Crystal; Space group; Theory; Remark; Result
Na6CdCl8; Fm-3m; DFT (r2SCAN); -; "elastic stiffness constant C11 47.3 GPa; elastic stiffness constant C12 10.8 GPa; elastic stiffness constant C44 12.0 GPa"
Ba5Re3O15F; No. 185; DFT (r2SCAN); -; "elastic stiffness constant C11 106 GPa; elastic stiffness constant C12 50.6 GPa; elastic stiffness constant C13 44.7 GPa; elastic stiffness constant C33 77.0 GPa; elastic stiffness constant C44 21.4 GPa"
Mg4Rh3Ag; No. 166; DFT (r2SCAN); -; "elastic stiffness constant C11 197 GPa; elastic stiffness constant C12 77.2 GPa; elastic stiffness constant C13 63.9 GPa; elastic stiffness constant C33 211 GPa; elastic stiffness constant C44 49.2 GPa; elastic stiffness constant C14 -13.5 GPa"
LaAlTeO6; No. 163; DFT (r2SCAN); -; "elastic stiffness constant C11 282 GPa; elastic stiffness constant C12 119 GPa; elastic stiffness constant C13 93.3 GPa; elastic stiffness constant C33 203 GPa; elastic stiffness constant C44 62.4 GPa; elastic stiffness constant C15 30.1 GPa"
HfZr2Rh3; No. 71; DFT (r2SCAN); -; "elastic stiffness constant C11 245 GPa; elastic stiffness constant C12 160 GPa; elastic stiffness constant C13 114 GPa; elastic stiffness constant C22 262 GPa; elastic stiffness constant C23 148 GPa; elastic stiffness constant C33 263 GPa"
Ba3CrS5; No. 193; DFT (r2SCAN); -; "elastic stiffness constant C11 82.0 GPa; elastic stiffness constant C12 35.3 GPa; elastic stiffness constant C13 23.2 GPa; elastic stiffness constant C33 84.8 GPa; elastic stiffness constant C44 24.0 GPa"
Rh4Ir2Pt3; No. 12; DFT (r2SCAN); -; "elastic stiffness constant C11 455 GPa; elastic stiffness constant C12 220 GPa; elastic stiffness constant C13 214 GPa; elastic stiffness constant C22 457 GPa; elastic stiffness constant C23 224 GPa; elastic stiffness constant C33 453 GPa"
KLiCeS3; No. 11; r2SCAN+rVV10; -; "elastic stiffness constant C11 34.5 GPa; elastic stiffness constant C12 19.5 GPa; elastic stiffness constant C13 22.5 GPa; elastic stiffness constant C22 82.5 GPa; elastic stiffness constant C23 16.3 GPa; elastic stiffness constant C33 57.2 GPa"
Zr3RuAl3Si2; P-62m; DFT (r2SCAN); -; "elastic stiffness constant C11 231 GPa; elastic stiffness constant C12 92.3 GPa; elastic stiffness constant C13 101 GPa; elastic stiffness constant C33 246 GPa; elastic stiffness constant C44 105 GPa"
Sm3GaO6; Cmc21; DFT (r2SCAN); -; "elastic stiffness constant C44 56.8 GPa; elastic stiffness constant C55 48.6 GPa; elastic stiffness constant C66 47.9 GPa"
NiCo3F8; No. 1; r2SCAN+U; -; "elastic stiffness constant C45 -0.9 GPa; elastic stiffness constant C46 -0.3 GPa; elastic stiffness constant C56 4.0 GPa"
Ti4Nb2C3P3; C2/c; DFT (r2SCAN); -; "elastic stiffness constant C11 349 GPa; elastic stiffness constant C12 114 GPa; elastic stiffness constant C13 139 GPa; elastic stiffness constant C22 349 GPa; elastic stiffness constant C23 138 GPa; elastic stiffness constant C33 409 GPa"
C5H4O3; No. 14; r2SCAN+rVV10; -; elastic stiffness constant C46 6.2 GPa
AgZn2; No. 12; DFT (r2SCAN); -; elastic stiffness constant C46 -6.2 GPa
La4Co3FeO12; No. 2; r2SCAN+U; -; "elastic stiffness constant C11 298 GPa; elastic stiffness constant C12 116 GPa; elastic stiffness constant C13 122 GPa; elastic stiffness constant C22 276 GPa; elastic stiffness constant C23 136 GPa; elastic stiffness constant C33 293 GPa"
Nb2Sn; No. 139; DFT (r2SCAN); -; "elastic stiffness constant C11 244 GPa; elastic stiffness constant C12 123 GPa; elastic stiffness constant C13 109 GPa; elastic stiffness constant C33 291 GPa; elastic stiffness constant C44 89.6 GPa; elastic stiffness constant C66 105 GPa"
C5H12MnN2O9; P-1; r2SCAN+U+rVV10; -; "elastic stiffness constant C44 18.4 GPa; elastic stiffness constant C55 7.3 GPa; elastic stiffness constant C66 11.5 GPa; elastic stiffness constant C14 -0.5 GPa; elastic stiffness constant C15 6.4 GPa; elastic stiffness constant C16 9.0 GPa"
Ca2InMoO6; No. 14; r2SCAN+U; -; "elastic stiffness constant C44 81.0 GPa; elastic stiffness constant C55 68.3 GPa; elastic stiffness constant C66 79.3 GPa; elastic stiffness constant C15 -5.2 GPa; elastic stiffness constant C25 4.5 GPa; elastic stiffness constant C35 -1.7 GPa"
SbO2H5Cl6; C2/c; r2SCAN+rVV10; -; "elastic stiffness constant C11 22.0 GPa; elastic stiffness constant C12 12.7 GPa; elastic stiffness constant C13 7.8 GPa; elastic stiffness constant C22 20.6 GPa; elastic stiffness constant C23 5.9 GPa; elastic stiffness constant C33 23.7 GPa"
Au3NbSe4; No. 215; r2SCAN+rVV10; -; "elastic stiffness constant C11 71.3 GPa; elastic stiffness constant C12 18.2 GPa; elastic stiffness constant C44 13.2 GPa"
La2CoAu; No. 38; DFT (r2SCAN); -; "elastic stiffness constant C11 68.0 GPa; elastic stiffness constant C12 51.9 GPa; elastic stiffness constant C13 51.2 GPa; elastic stiffness constant C22 78.4 GPa; elastic stiffness constant C23 52.0 GPa; elastic stiffness constant C33 95.9 GPa"
Zr5Sn3Se; No. 193; DFT (r2SCAN); -; "elastic stiffness constant C11 230 GPa; elastic stiffness constant C12 79.7 GPa; elastic stiffness constant C13 57.9 GPa; elastic stiffness constant C33 203 GPa; elastic stiffness constant C44 68.0 GPa"
Li2BaMnV2O8; No. 147; r2SCAN+U; -; elastic stiffness constant C15 -5.2 GPa
BaNiC2; No. 38; DFT (r2SCAN); -; "elastic stiffness constant C44 87.7 GPa; elastic stiffness constant C55 44.8 GPa; elastic stiffness constant C66 41.5 GPa"
V; No. 51; DFT (r2SCAN); elastically unstable; "elastic stiffness constant C11 216 GPa; elastic stiffness constant C12 133 GPa; elastic stiffness constant C13 200 GPa; elastic stiffness constant C22 325 GPa; elastic stiffness constant C23 119 GPa; elastic stiffness constant C33 245 GPa"
In3GeO6; No. 36; DFT (r2SCAN); -; "elastic stiffness constant C11 202 GPa; elastic stiffness constant C12 118 GPa; elastic stiffness constant C13 92.2 GPa; elastic stiffness constant C22 229 GPa; elastic stiffness constant C23 102 GPa; elastic stiffness constant C33 238 GPa"
MgRh2Si; P4/mmm; DFT (r2SCAN); -; "elastic stiffness constant C11 330 GPa; elastic stiffness constant C12 93.2 GPa; elastic stiffness constant C13 143 GPa; elastic stiffness constant C33 138 GPa; elastic stiffness constant C44 83.0 GPa; elastic stiffness constant C66 78.5 GPa"
SrZrPt2Zn2; No. 164; DFT (r2SCAN); -; "elastic stiffness constant C11 151 GPa; elastic stiffness constant C12 103 GPa; elastic stiffness constant C13 51.3 GPa; elastic stiffness constant C33 101 GPa; elastic stiffness constant C44 20.7 GPa; elastic stiffness constant C14 3.0 GPa"
NbMo2Si6; C222; DFT (r2SCAN); -; "elastic stiffness constant C11 405 GPa; elastic stiffness constant C12 72.4 GPa; elastic stiffness constant C13 111 GPa; elastic stiffness constant C22 427 GPa; elastic stiffness constant C23 102 GPa; elastic stiffness constant C33 472 GPa"
CuIrS2; No. 11; DFT (r2SCAN); -; elastic stiffness constant C46 -2.1 GPa
La8Rh3Ir2; No. 12; DFT (r2SCAN); -; "elastic stiffness constant C11 70.5 GPa; elastic stiffness constant C12 30.6 GPa; elastic stiffness constant C13 24.5 GPa; elastic stiffness constant C22 68.2 GPa; elastic stiffness constant C23 25.2 GPa; elastic stiffness constant C33 40.6 GPa"
C30H30Gd2N2O16; No. 2; r2SCAN+rVV10; -; "elastic stiffness constant C24 -0.4 GPa; elastic stiffness constant C25 4.2 GPa; elastic stiffness constant C26 9.1 GPa; elastic stiffness constant C34 -2.7 GPa; elastic stiffness constant C35 2.3 GPa; elastic stiffness constant C36 -11.3 GPa"